Computed values

Compound & Space group & Theory & Average volume per atom [A^3/atom] \\
\hline
CaLu2Co9 & R-3m & DFT (r2SCAN) & 14.3 \\